| Compound | Symmetry | Case | Method | Remark | Result |
|---|---|---|---|---|---|
| titanium disilicide | Fddd | substitutional Mn impurity at the Ti site, element-rich limits at μi = μi(pure element) or where a vacancy formation energy reaches zero, other compounds neglected | RPBE on r2SCAN geometries | not checked against measurements | solution energy of Mn under Ti-rich conditions, relative to bulk Mn 1.08 eV; solution energy of Mn under Si-rich conditions, relative to bulk Mn -0.47 eV |
| La interstitial in a-Al2SiO5 | - | charge state +1, EF at midgap, averaged over the lowest-energy site of each cell | PBEsol on r2SCAN geometries | not checked against measurements; a learned potential made the glass | E_sol (ref. bulk La) -2.13 eV; incorporation energy relative to an isolated La atom -6.87 eV |
| glassy SiO2 of low density | - | one Ne atom, energetically preferred site in one glass model, centered 2.91 Å from the nearest atom of the unperturbed network, closest approach Ne–O at 2.93 Å | r2SCAN+rVV10 | not checked against measurements; the glass is a bond-switching model | solution energy E_sol (gas-phase reference, negative = bound) -0.15 eV; zero-point energy correction to the solution energy 0.01 eV |
| WN | Pm-3m | Co on N's site, rich limits set by the pure elements or spontaneous vacancies, ignoring other compounds | PBEsol on r2SCAN geometries | not checked against measurements | solution energy of Co under W-rich conditions, relative to bulk Co 1.88 eV; solution energy of Co under N-rich conditions, relative to bulk Co 2.98 eV |